r2SCAN predicts that a Rh(Al) center in InAl3P4 [No. 215] (ordered alloy) has a Rh–P nearest-neighbour bond length for charge +2 of 2.28 Å, a magnitude of the Rh displacement from its lattice site for defect charge +2 of 0.01 Å, a Rh–P nearest-neighbour bond length for charge +1 of 2.31 Å and a magnitude of the Rh displacement from its lattice site for defect charge +1 of 0.02 Å.